Computed values

Task: estimate the PBEsol ΔSCF on r2SCAN+rVV10 geometries result for a surface Al atom (bonded to 3 O and H; 0.4 Å above the adsorbate-free surface's top heavy atom) beside intact adsorbed SiHCl3 on bare α-Al2O3(0001) (coverage 0.73 per nm²) (remark: its lab check passed, but had no case like this; at best metastable, as a reacted form is lower; a bond of the surface opens).
Answer: core-level Al 2p3/2 binding-energy shift (relative to the substrate's own line) 0.39 eV

Task: estimate the r2SCAN ΔSCF on r2SCAN+rVV10 geometries result for a surface Al atom (bonded to 3 N, and to F of the adsorbate; 0.1 Å above the adsorbate-free surface's top heavy atom) beside reacted CF2 (split into CF (on Al and N) and F (on Al)) on clean AlN(101̄0) (coverage 1.08 per nm²) (remark: its lab check passed, but had no case like this; other products may be lower).
Answer: core-level Al 2p3/2 binding-energy shift (relative to the substrate's own line) 0.87 eV, initial-state part of the Al 2p3/2 shift (relative to the substrate's own line) 0.38 eV and final-state (screening) part of the Al 2p3/2 shift (relative to the substrate's own line) 0.49 eV